BaPdGe (P2₁3) by r²SCAN => C11 84.4 GPa, C12 51.2 GPa, C44 25.5 GPa